Calculated properties

With HSE06+D3, we obtain for C7H9N in Fdd2, orthorhombic a longest center-to-vertex distance in the H coordination polyhedron of 1.093 Å.

With r2SCAN+D3(BJ), we obtain for C10H4Br2N4S4 in P21/c, monoclinic (P = 3 GPa) a longest center-to-vertex distance in the H coordination polyhedron of 1.080 Å and a ΔV/V of -13.66 %.

With r2SCAN+D3(BJ), we obtain for C6H10N2O4 in Ibam, orthorhombic (P = 1.5 GPa) a longest center-to-vertex distance in the H coordination polyhedron of 1.081 Å and a ΔV/V of -4.553 %.

Calculations on C4H10NO5Re in Pca21, orthorhombic (P = 1 GPa) with r2SCAN+D3(BJ) yield a longest center-to-vertex distance in the H coordination polyhedron of 1.097 Å and a ΔV/V of -5.156 %.